First-principles data

1. LiCa2Pd3 [R-3m]: r2SCAN partial DOS of Ca 3d states at EF per eV and Ca atom 0.37, partial DOS of Pd 4d states at EF per eV and Pd atom 0.15